DFT results

crystal & space group & system & method & remark & result \\
\hline
a bilayer of GaSe-type Ga2SSe (Se-Ga-Ga-S from the bottom) on HfS2 in AbC AbbA stacking & - & sites lettered from the bottom, anions in capitals, strained to a common lattice & rev-vdW-DF2 with spin-orbit coupling & not checked against measurements & valence band maximum relative to the vacuum above (at Γ) -6.208 eV; share of the valence band maximum on layer 1 from the bottom 1 %; share of the valence band maximum on layer 2 from the bottom 99 %; conduction band minimum relative to the vacuum above (at M) -5.515 eV; share of the conduction band minimum on layer 1 from the bottom 99 %; share of the conduction band minimum on layer 2 from the bottom 1 % \\
indium phosphide (InP) & - & interstitial H paired with In-site B, charge +1, C3v symmetry, atom: the defect's B, with 3 P and 1 H as neighbours & DFT (r2SCAN) & - & single-atom (Einstein) wavenumber (stiffest axis, with all other atoms held) 587 cm-1; single-atom (Einstein) wavenumber (middle axis, with all other atoms held) 586 cm-1; single-atom (Einstein) wavenumber (softest axis, with all other atoms held) 376 cm-1 \\
amorphous In-Zn-O with In:Zn = 5:1 & - & O atom (neighbours Zn at 2.00 Å (which has 5 O), Zn at 2.02 Å (4 O), Zn at 2.16 Å (5 O), In at 2.18 Å (5 O); 2.75 Å from the defect) at an O vacancy (charge 0; the missing O was bonded to 3 In; nearest metals In at 1.8 Å, In at 1.9 Å, In at 2.2 Å, Zn at 3.4 Å and Zn at 3.5 Å), convolved with a 1 eV broadening function, energies calibrated on the observed peak of ZnO & LAK with a full core hole on r2SCAN geometries & such values missed their lab check; a learned potential made the glass; it may ionize in a larger cell; includes a lasting rearrangement of the glass & onset of the O K-edge absorption (where the cross-section reaches 0.25 Mb) 531.44 eV; centroid of the O K-edge absorption (over 528 to 548 eV) 538.24 eV; peak energy of the O K-edge absorption (1st of 3 peaks) 534.3 eV; peak energy of the O K-edge absorption (2nd of 3 peaks) 537.5 eV; peak energy of the O K-edge absorption (3rd of 3 peaks) 541.5 eV \\
splitting of CCHCHCO* into co-products CHCHC* and CO* on the (111) face of platinum & - & - & rev-vdW-DF2 & - & C-C distance in the transition state (breaking bond) 2.10 Å; magnitude of the transition state's imaginary frequency (rigid slab) 562 cm-1; net Bader charge on the adsorbate in the transition state -0.26 e; zero-point correction to the forward barrier -0.10 eV \\
amorphous Ga-Zn-O with Ga:Zn = 2:1 & - & O atom (bonded to 2 Ga and 1 Zn; 2.89 Å from the defect) at an O vacancy (charge 0; the missing O was bonded to 2 Ga and 1 Zn; nearest metals Ga at 1.5 Å, Ga at 1.6 Å, Zn at 2.4 Å, Zn at 3.1 Å and Ga at 3.2 Å) & DFT (r2SCAN) & such values missed their lab check; a learned potential made the glass & quadrupole coupling C_Q of ¹⁷O 4.87 MHz; field-gradient asymmetry η 0.53 \\
amorphous In-Zn oxide (In:Zn = 2:1) & - & O atom (bonded to 4 In; 2.74 Å from the defect) at an O vacancy (charge 0; the missing O was bonded to 3 In and 1 Zn; nearest metals In at 1.6 Å, In at 2.1 Å, In at 2.4 Å, Zn at 2.7 Å and In at 3.7 Å) & DFT (r2SCAN) & not checked against measurements; a learned potential made the glass; it may ionize in a larger cell; with the core hole its sign may differ & initial-state O 1s binding-energy shift (relative to its element's mean in the defect-free film) 0.09 eV; initial-state O 1s binding-energy shift (relative to the same atom without the defect) 0.15 eV \\
5-atom W cluster on hydroxylated monoclinic HfO$_2$(-111), with 2.3 terminal OH and 2.3 bridging OH per nm² & - & - & r2SCAN+rVV10 & this method missed its lab check; reactions weren't searched for, so a lower one may exist & energy of a form that breaks surface bonds, relative to the lowest intact form -1.61 eV \\
wurtzite beryllium oxide & P6$_3$mc & O-site F paired with O-site F, net charge -2 e & DFT (r2SCAN) & such values missed their lab check, which had only other elements; functionals differ on Be's initial-state shifts & initial-state Be 1s binding-energy shift from the perfect crystal (one atom 2.9 Å from the defect's centre) -0.77 eV; initial-state Be 1s binding-energy shift from the perfect crystal (one atom 3.3 Å from the defect's centre) -0.69 eV; initial-state Be 1s binding-energy shift from the perfect crystal (one atom 3.5 Å from the defect's centre) -2.03 eV \\